Calculations on Rh(CH3)Cl2 on the mixed aluminum/rhodium-terminated RhAl (110) surface with rev-vdW-DF2 yield a minimum bond length from adsorbed-species rhodium to surface aluminum of 2.48 Å, a shortest bond from adsorbate Rh to surface Rh of 2.91 Å, a minimum bond length from adsorbed-species chlorine to surface rhodium of 2.41 Å, a Rh–C bond length in the adsorbate of 2.09 Å, a maximum C–H bond distance in the adsorbate of 1.10 Å and a maximum Rh–Cl bond distance in the adsorbate of 2.38 Å.